Computed values

clean (0001) surface of ruthenium, (cyclopentadienyl)tris(dimethylamido)hafnium adsorbed on a full inhibitor layer of benzenethiol (bound by PhSH → C6H5* + S* + ½ H2; 1.9 per nm²), 1.57 nm² surface unit cell
functional: r2SCAN+rVV10
d(H_mol···S_inh), shortest: 2.83 angstrom
vertical distance of the precursor's Hf above the undisturbed layer's highest heavy atom: 3.7 angstrom
net QTAIM (Bader) charge of the adsorbed species: 0.00 e

clean TiN (100) facet, bis(ethylcyclopentadienyl)ruthenium adsorbed on a full inhibitor layer of methanethiol (bound by MeSH → CH3S* + ½ H2; 6.2 per nm²), less one molecule per cell,, 1.78 nm² surface unit cell
functional: r2SCAN+rVV10
d(H_mol···S_inh), shortest: 2.88 angstrom
vertical distance of the precursor's Ru above the undisturbed layer's highest heavy atom: 3.6 angstrom
net QTAIM (Bader) charge of the adsorbed species: 0.01 e